DFT results

PBE0-1/3 run on w-BN (space group P63mc), F substituting for N, 1 in 36 finished: calculated widest band gap in the vicinity of the Fermi level = 3.684 eV, calculated HOMO-LUMO energy gap ΔEHL = 3.535 eV; vs experiment: undoped BN (hexagonal, P63/mmc): band gap = 5.8 eV (298 K)
BLYP run on niobium cobalt antimonide (Nb₄Co₅Sb₅) (space group I4̄), Ti_{Nb} center, 1/8 substitution finished: calculated widest band gap in the vicinity of the Fermi level = 1.012 eV, calculated HOMO-LUMO energy gap ΔEHL = 0.000 eV